Simulation summary

We ran r2SCAN+rVV10 on Bi$_{2}$STeF$_{2}$ (space group P3m1) and found that its hole mass (harmonic mean over directions) is 0.677 m_e. We ran r2SCAN+D3(BJ)-ATM on BaSrOsH$_{6}$ (space group F-43m) and found that its formation energy is -0.68 eV per atom. We ran SCAN+rVV10 on ZrWN$_{2}$ (space group P-6) and found that its calculated band gap is 0.00 eV. When Pt$_{2}$Ni$_{2}$Cu$_{3}$Ru (space group Fmmm) is calculated with PBEsol, the bulk modulus is 234 GPa.